DFT results

H at an interstitial site (Hᵢ) in monoclinic GaTeF (Pm, no. 6) was studied in r²SCAN+rVV10 with HSE06 band edges, where its (−/+) charge transition level above the VBM equals 2.08 eV and its (−/+) charge transition level below the CBM equals 0.80 eV.
monoclinic BaNiIn(001) surface (C2/m, no. 12) (Ba termination above In) was studied in r2SCAN, where its work function φ equals 2.26 eV.
A La vacancy (V_La) in monoclinic La₂Ti₂SiO₉ (C2/m, no. 12) (site 4i at 0.11 0 0.69, in the growth that favours it most) was studied in r²SCAN with HSE06 band edges, where its formation energy (E_F = E_g/2) equals 3.39 eV.
An O–F defect pair (Oᵢ–F_O) in monoclinic HfZrO₄ (Pc, no. 7) (an ordered alloy) was studied in PBE0 (remark: the host may rearrange around F_O–O_i(+1); F_O–O_i(-1) has rearranged away from the named sites), where its (−/+) charge transition level above the VBM equals 2.27 eV.
Within r2SCAN, Heusler CeAu₂In(100) surface (half a plane of Au termination above CeIn) is found to have a work function φ of 4.19 eV.
A random alloy of V1.5Fe1.5Se4 (C2/m) was studied in r2SCAN, where its V/N equals 19.2 Å^3/atom.
Within r²SCAN with HSE06 band edges, a S-on-O substitution (S_O) in TiO₂(B) (C2/m, no. 12) (site 4i at 0.13 0 0.5) (remark: further charges may be stable) is found to have a (2+/4+) charge transition level above the VBM of 2.13 eV, a (2+/4+) charge transition level below the CBM of 2.24 eV, a (0/2+) charge transition level above the VBM of 2.61 eV and a (0/2+) charge transition level below the CBM of 1.77 eV.
Within r2SCAN, orthorhombic Pd₃Bi(001) surface (Pmma, no. 51) (half a plane of Pd termination above PdBi) is found to have a work function φ of 4.55 eV.